Calculated properties

At the r²SCAN+rVV10 level, Ta/Au(111) (single adatom, 3% biaxial tensile strain) (remark: this method missed its lab check on metal adatoms; a lower site may have been missed; probably depends on the cell's size; one such structure, met by chance) shows an adsorption energy referenced to the free atom, for the incorporated or reconstructed state of -6.859 eV.

At the binary-encounter-Bethe (BEB) theory on G0W0 levels//ωB97X-D3(BJ) level, gaseous RhCp(CO)(NCMe) (name: (acetonitrile)(carbonyl)(cyclopentadienyl)rhodium) (remark: not checked against measurements) shows a maximum total electron-impact ionization cross section of 30.7 Å² and an electron energy at the ionization cross section maximum of 74 eV.

According to HSE06 on r²SCAN+rVV10 geometries, Na/B co-doped zinc-blende ZnO (4.17% Na and 4.17% B, as fractions of cation sites) (stress-free, Zn44Na2B2O48 SQS supercell, one configuration) (remark: not checked against measurements) has a VBM position with the wurtzite VBM as zero, anion-aligned of 0.30 eV and a lowest unoccupied level relative to that of the wurtzite phase, aligned at the anions of -0.09 eV.

According to harmonic transition-state theory on RPBE//rev-vdW-DF2, the dissociation of adsorbed (CH3)3CNH2 into adsorbed CH3C(CH2)(CH3)NH2 and H on CH2CHCH2-precovered Mo(110) (2.7 CH2CHCH2 per nm²) (in-plane cell area 1.12 nm²) (remark: may be too fast, as any rise to the separated fragments isn't counted; the reactant is unbound in this method, so this means little) has a log10 k_f(200 °C) in s⁻¹ of 3.6, a log10 k_f(300 °C) in s⁻¹ of 5.1 and a log10 k_f(400 °C) in s⁻¹ of 6.1.

At the HISS level, N-on-O substitution close to the Al2O3/GaN(0001) heterointerface (Ga-face (0001) GaN/amorphous Al2O3 interface 1, 1.1 Å on the a-Al2O3 side, bonded to 2 Al + 1 Ga) (remark: one site in one model; includes a wider rearrangement of the stack; its depth differs with its charge; the same calculation in HSE06 missed its lab check) shows a +2/0 trap level above the GaN valence band edge of 0.62 eV.

At the RPBE//rev-vdW-DF2 level, the reaction SiH4* + Cl* → SiH3* + HCl* on Si-terminated PtSi(011) (axes b < a < c) precovered with 6.3 Cl per nm² (1.58 nm² cell) (remark: the surface itself rearranges; only an estimate, as no saddle converged) shows a reverse barrier height, E_b,rev, from products at infinite separation on the surface of 1.51 eV.

At the rev-vdW-DF2 level, SiBrCl2 adsorbed on Si-terminated HfSi(210) (axes b < c < a) (remark: some starts fell apart, so it may be short-lived) shows a minimum adsorbate–surface Cl–Hf distance of 2.62 Å, a minimum adsorbate–surface Si–Hf distance of 2.62 Å, a minimum adsorbate–surface Br–Hf distance of 2.81 Å, a maximum Cl–Si bond distance in the adsorbate of 2.31 Å and an internal Si-Br bond length of the adsorbate of 2.50 Å.

According to rev-vdW-DF2, AlCl3(ads) on θ-CuAl2(001) (Al-term., 6.8 I/nm² preadsorbed) (in-plane cell area 1.46 nm²) (remark: the surface itself rearranges) has a q_Bader(ads) of -0.09 e, a change in work function due to adsorption of 0.82 eV and a harmonic ν_max of the adsorbate of 550 cm-1.